Task: estimate the r2SCAN+rVV10//rev-vdW-DF2 result for Cl loss from adsorbed Al(CH3)2Cl to give Al(CH3)2* and Cl* on Al/Co-terminated CoAl(110) with 14.3 atoms/nm² of predeposited Al (in-plane cell area 0.91 nm²) (remark: this method puts whole depositions too far uphill; it may split as it lands; an adsorbed state may be short-lived; the slab's lower magnetic state isn't used).
Answer: energy change of the surface reaction, each species adsorbed on its own 0.26 eV

Task: estimate the rev-vdW-DF2 result for AlH(N(CH3)2) adsorbed on Al/Cu-terminated θ-CuAl2(101).
Answer: d_min(Al–Cu), adsorbate Al to surface Cu 2.38 Å, shortest Al(adsorbate)–Al(surface) bond length 2.80 Å, d_min(N–Al), adsorbate N to surface Al 2.00 Å, d(Al–N) in the adsorbate 1.99 Å, d(C–N) in the adsorbate 1.49 Å and d(Al–H) in the adsorbate 1.60 Å

Task: estimate the ωB97M-V//r2SCAN+rVV10 result for the reaction La(CF3COO)2* + Cl* + CF3COOH(g) → La(CF3COO)3* + HCl(g) at a top La atom (originally bonded to 8 Cl) on LaCl3(10-10) (1.96 nm² cell) (remark: not checked against measurements).
Answer: ΔE_uptake of the ligand -0.20 eV

Q: What does rev-vdW-DF2//r2SCAN+rVV10 give for the reaction AsH3(g) → AsH2* + H* (dissociative adsorption; AsH2 goes to the In atom and H to the As atom) at a threefold atom at the trench's edge and the dimer atom that it bears (bare In and bare As) on clean InAs(001) beta2(2x4) (A = 2.96 nm² per surface cell) (remark: not checked against measurements)?
A: The adsorption energy of the reactant before it reacts (negative values mean binding) is -0.44 eV and the product energy referenced to the separated reactants is -0.66 eV.

Q: What does PBEsol on HSE06 geometries give for the nitrogen-vacancy (NV) center in C [#227] (charge 0, spin 1/2, about Cs symmetry, nucleus: N with 3 C at 1.47 to 1.48 Å, part of the defect, 2.74 Å from the atom with the most spin) (remark: may be spin-contaminated)?
A: The isotropic ¹⁴N hfcc is 3.58 MHz, the ¹⁴N anisotropic hyperfine constant b (A∥ = a + 2b) is 1.17 MHz, the CQ(¹⁴N) is -6.50 MHz and the ∫(ρ↑ − ρ↓) dV over the atom's Voronoi cell is 0.020 electrons.

Q: What does DD-PBE0 on HSE06 geometries give for a Mg-on-In substitution next to a Mg-on-In substitution in bixbyite In2O3 [#206] (charge -1, spin 1/2, on the In site with 6 O at a mean 2.18 Å and the In site with 6 O at a mean 2.19 Å, about C1 symmetry, nucleus: Mg with 6 O at 2.12 to 2.26 Å, part of the defect, 2.26 Å from the atom with the most spin) (remark: this charge is never the stable one; the isotropic part lacks core polarization)?
A: The isotropic part of the ²⁵Mg hyperfine tensor is 1.71 MHz and the axial component b of the ²⁵Mg hyperfine tensor (A∥ = A_iso + 2b) is -0.21 MHz.

Q: What does r2SCAN on r2SCAN+rVV10 geometries give for a Cl atom (bonded to Si, and to Al of the surface; Cl-Si 2.34 Å, Cl-surface Al 2.33 Å; one of 2 alike) of intact adsorbed SiCl4 on F/AlN(0001) at θ = 0.75 F per surface Al (adsorbed at a surface density of 1.00 × 10¹⁴ per cm²) (remark: the slab has an unscreened polarization field; at best metastable, as a reacted form is lower; a bond of the surface opens)?
A: The Q_Bader of Cl (ground state) is -0.71 e, the net Bader charge of the core-ionized chlorine atom, core-hole charge included is -0.01 e, the number of electrons gained by the adsorbate on core-hole formation from Bader analysis, which overestimates the charge transfer is 0.18 and the highest minus lowest initial-state Cl 2p3/2 core-level shift (CLS) among like atoms is 0.17 eV.

Q: What does HISS give for a near-interface oxygen interstitial in SiO2/4H-SiC(1-100) (5.5 Å into the 4H-SiC from interface 2, bonded to 1 C + 1 Si at charge 0, bonded to 4 Si at charge -2, Fermi level at the VBM of 4H-SiC, against O2 molecules) (remark: one site in one model; its depth differs with its charge; not checked against measurements)?
A: The ΔEf, charge state -2 is 6.99 eV.

Task: estimate the r2SCAN+rVV10 with HSE06 band edges result for a Pd interstitial defect in wurtzite CdS [#186] (remark: a lower state may be missing).
Answer: zero-phonon energy for electron capture at a centre of charge +1 1.41 eV, relaxation energy for electron capture in charge state +1 0.40 eV, avg. phonon energy (e⁻ capture at q = +1) 27 meV, Huang–Rhys factor S (lower bound, electron capture, q = +1) 15.0, classical energy barrier to non-radiative electron capture by the defect in charge state +1 0.64 eV and emission FWHM at 300 K for electron capture in charge state +1 0.35 eV

Task: estimate the r2SCAN+rVV10 result for a bilayer of α-In2Se3-type In2Te3 (fourfold side down) in AbBcA BcCaB stacking (bottom-up stacking notation, uppercase anions) (remark: not checked against measurements; rough, as the gap is nearly or fully closed; a layer's own planes slip at some shifts, so it may keep its form only by symmetry).
Answer: valence band edge relative to the vacuum level above the top surface (at 0.29 of the distance from Γ to M) -5.792 eV, fraction of the VBM state localized on layer 1 from the bottom 0.00 %, fraction of the VBM state localized on layer 2 from the bottom 100 %, CB edge position (M point) vs. top vacuum level -5.646 eV, CBM weight on layer 1 from the bottom 94 % and CBM weight on layer 2 from the bottom 6 %

Task: estimate the r2SCAN with HSE06 band edges result for Ba on In's site in wurtzite InN [P63mc] (with chemical potentials relative to the elements of -2.6 eV for Ba and 0 eV for In) (remark: an unsure finite-size correction; not converged with the cell's size; the defect may not keep this charge in a larger cell; not checked against measurements).
Answer: defect formation energy ΔHD,q (q = +1, EF = EV) 4.80 eV

Q: What does harmonic transition-state theory on rev-vdW-DF2 give for *COOH → *CO2 + *H on the Al/Ru-terminated RuAl(110) facet (remark: this method missed its lab check on barriers)?
A: The log10 of the forward rate coefficient in s⁻¹ at 200 °C is 5.1, the log10 of the forward rate coefficient in s⁻¹ at 300 °C is 6.5, the log10 of the forward rate coefficient in s⁻¹ at 400 °C is 7.6 and the log10 of the reverse rate constant in s⁻¹ at 300 °C, per site at unit coverages is 2.7.